First-principles data

## Hf2IrPdSi2 in P21/c, 2 + 2 superlattice
r2SCAN results
ΔH_f: -1.1 eV/atom

## Mg2ZrTiO6 in R3, 1 + 1 superlattice
SevenNet-l3i5 (machine-learned potential) results
ΔH_f: -3.0 eV/atom

## Ba4GaHg3 in Pmm2
r2SCAN results
ΔH_f: -0.5 eV/atom

## SnGe4C in Cm
PBEsol results
ΔH_f: 0.4 eV/atom

## SbSnTi4 in P-6m2, 1 + 1 superlattice
PBEsol results
ΔH_f: -0.4 eV/atom

## In2SnSrZn in I4mm
GAM results
remark: doubtful: it includes the strain energy of another functional's geometry
ΔH_f: 0.0 eV/atom

## NaPoSSe in I-4m2, 1 + 1 superlattice
MS2 results
remark: doubtful: it includes the strain energy of another functional's geometry
ΔH_f: -0.5 eV/atom

## Ge2AsP in Aem2, 4 + 4 superlattice
PET-OMat-S (machine-learned potential) results
ΔH_f: 0.1 eV/atom

## La2Cu2Zn4SiGe in Pmm2, 1 + 1 superlattice
SOGGA results
ΔH_f: -0.5 eV/atom

## Mo4Fe in I4/m
r2SCAN results
remark: doubtful: it includes the strain energy of another functional's geometry
ΔH_f: 0.1 eV/atom

## Co2MoNbRu2 in P-6m2, 1 + 1 superlattice
MACE-MPA-0 (machine-learned potential) results
ΔH_f: -0.1 eV/atom

## La2Y2GePTe2 in Cmmm, 1 + 1 superlattice
PBEsol results
ΔH_f: -1.3 eV/atom

## LaNbVSi2C in P4/mmm, 1 + 1 superlattice
MACE-MPA-0 (machine-learned potential) results
ΔH_f: -0.6 eV/atom

## Hg2OTe in I-42d
SevenNet-l3i5 (machine-learned potential) results
remark: doubtful: it relaxed to a cell whose proportions differ from the given one's by over 8%
ΔH_f: -0.1 eV/atom

## Co2Fe3Mo2Ni3 in Pc, 2 + 2 superlattice
PBEsol results
ΔH_f: 0.0 eV/atom

## Ba2BiOSbSr2 in I4mm, 1 + 1 superlattice
r2SCAN results
ΔH_f: -1.7 eV/atom

## Na2SSeSr in P3m1, 1 + 1 superlattice
HSE06 results
ΔH_f: -1.6 eV/atom

## Hf2TaNbCr8 in P-4m2, 2 + 2 superlattice
r2SCAN results
ΔH_f: 0.1 eV/atom

## Ir2Ta3Zr3 in R32
BEEF-vdW results
ΔH_f: -0.4 eV/atom

## BCCoSc in Pmm2, 2 + 2 superlattice
PBEsol results
ΔH_f: -0.4 eV/atom

## AlCu3GaHf2Ni in P3m1, 3 + 3 superlattice
PBEsol results
ΔH_f: -0.4 eV/atom

## Ni3Pt3Ti4 in Amm2, 1 + 1 superlattice
HSE06 results
ΔH_f: -0.7 eV/atom

## AsCsCu3KPRb in R3m, 1 + 1 superlattice
PBEsol results
ΔH_f: -0.2 eV/atom

## BaSrMgZnSi2 in Pmm2, 1 + 1 superlattice
LDA results
remark: doubtful: it includes the strain energy of another functional's geometry
ΔH_f: -0.4 eV/atom

## CaCu2O3 in Pmmn
PBEsol results
ΔH_f: -1.4 eV/atom

## Ir2Rh4Al3Ga3 in Pmmm, 2 + 2 superlattice
HSE06 results
ΔH_f: -1.1 eV/atom

## BLiSe2 in I-42d
r2SCAN+D4 results
ΔH_f: -0.7 eV/atom

## MnRhZn2 in P4/mmm
LDA results
remark: doubtful: it includes the strain energy of another functional's geometry
ΔH_f: -0.1 eV/atom

## As2Ca2Eu2O in I4/mmm, 1 + 1 superlattice
SevenNet-0 (machine-learned potential) results
ΔH_f: -1.8 eV/atom

## SiTa in Pnma
MS-B86bl results
ΔH_f: -0.3 eV/atom

## TaVSi4 in P4/nmm, 2 + 2 superlattice
r2SCAN results
ΔH_f: -0.4 eV/atom

## BiNb2O8Sb in Cm, 1 + 1 superlattice
LDA results
ΔH_f: -2.4 eV/atom